First-principles data

- Re (P63/mmc): PBEsol on rescaled r2SCAN geometries (remark: not checked against measurements) bulk Sharvin conductance per unit area in the [2-1-10] direction at room temperature 1.16 ×10¹⁵ S/m²